DFT results

* a free-standing (111) film of 8 cation layers cut from polar orthorhombic (Pca21) ZrO2, polar axis c, with 1 × (F⁻ added on the positive face and O replaced by F on the negative face) per 46 Å² cell: one-shot HSE06 on r²SCAN+rVV10 orbitals and geometries (remark: not checked against measurements) surface energy (mean of both faces, relative to the crystal and free HF and H2O at 0 K) 0.74 J/m², energy relative to the bulk monoclinic (P21/c) phase and free HF and H2O at 0 K 193.8 meV per cation, energy of the crystal that it was cut from relative to the bulk monoclinic (P21/c) phase 62.4 meV per cation, energy change from the bare film (per pair of charges put on the faces, taking up HF and giving off H2O, negative if favorable) -3.337 eV, change in ionisation energy from the bare film (from the bulk band edge, mean of both faces) -0.15 eV
* m-Hf0.5Zr0.5O2 (001) slab in vacuum (P21/c, 4 cation layers), layer-by-layer Hf/Zr alternation, 2 O per surface exchanged for F (2 F per O) in a 27 Å² cell: r²SCAN+rVV10 (remark: not checked against measurements) surface energy (mean of both faces, relative to the crystal and free HF and H2O at 0 K) -0.96 J/m², energy relative to the bulk monoclinic (P21/c) phase and free HF and H2O at 0 K -397.2 meV per cation, energy of the crystal that it was cut from relative to the bulk monoclinic (P21/c) phase 0.4 meV per cation, energy change from the bare film (per O replaced by 2 F, taking up HF and giving off H2O, negative if favorable) -2.366 eV, magnitude of the difference between its faces' vacuum levels 0.05 eV, change in ionisation energy from the bare film (from the bulk band edge, mean of both faces) 1.73 eV
* free-standing (011) slab of polar orthorhombic (Pca21) HfO2 with 8 cation layers, polar axis along c, N substituted for O on the positive face and F for O on the negative face, 1 of each per 37 Å² cell: HSE06 on r²SCAN+rVV10 geometries (remark: not checked against measurements) surface energy (mean of both faces, relative to the crystal and free HF and NH3 and H2O at 0 K) 1.70 J/m², energy relative to the bulk monoclinic (P21/c) phase and free HF and NH3 and H2O at 0 K 565.2 meV per cation, energy of the crystal that it was cut from relative to the bulk monoclinic (P21/c) phase 72.4 meV per cation, vacuum level at the polarization's positive face minus that at its negative face -0.15 eV